* (10-10)-oriented NaN3 surface (space group #166), 6.3 Å film: LDA (remark: doubtful: it includes the strain energy of another functional's geometry) surface formation energy 0.4 J m⁻²
* MgV3O4F4 (space group #6), Va_V^{0} (next to 6 O), 24-atom cell: TPSS calculated largest energy gap near the Fermi level 1.740 eV, calculated occupied-unoccupied gap 0.000 eV